Formula; Space group; Method; Calculated density [g/cm3]; Decomposition energy (negative if stable) [meV per atom]; Cohesive energy Ec [eV per atom]
lead palladium oxide; Imma; r2SCAN+rVV10; 9.59; -22; 4.25